Computed values

* wurtzite cadmium(II) sulfide [P63mc, hexagonal]: r2SCAN meta-GGA lowest optical phonon at the zone centre (negative if imaginary) 42.30 cm⁻¹, mean lattice thermal conductivity at 300 K 14.77 W/(m K), lattice thermal conductivity across the c axis at 300 K 14.57 W/(m K), lattice thermal conductivity along the c axis at 300 K 15.17 W/(m K), mean lattice thermal conductivity at 300 K with a single isotope of each element 15.54 W/(m K) [measured: thermal conductivity 20 W/(m K) (300 K, approximate), thermal conductivity 14 W/(m K) (greenockite, in the basal plane), thermal conductivity 0.2 W/(cm K), or 20 W/(m K) (wurtzite, along c)]
* Na2SiSO6 [R3]: M11-L electron effective mass 0.59 m_e
* CaInLa2S [P4/mmm, tetragonal]: r2SCAN meta-GGA volume 32.4 Å³/atom
* Br4ClILa2 [Amm2, orthorhombic], sheared by +1.2% between the [010] and [100] axes: M05 calculated band gap 4.35 eV